Simulation summary

Formula & Space group & Functional & Real part of the relative permittivity at 633 nm & Dielectric loss factor ε″ at 633 nm wavelength \\
\hline
La$_{3}$Pd$_{2}$Si$_{2}$N$_{3}$ & I4/mmm & DFT-r2SCAN & 3.1 & 5.3 \\
TbRh2B2C & I4/mmm & DFT-r2SCAN & 3.2 & 18 \\